compound  space group  case  theory  density of states within about 0.4 eV of the Fermi energy [states/eV per atom]  spin polarization near the Fermi level [%]  net spin magnetization integrated over the cell [μ_B]  largest local magnetic moment (spin contribution) [μ_B]
Li8IrO6  R-3  P substituting for O, 16.7% P  r2SCAN  0.081  -6.39  2  0.529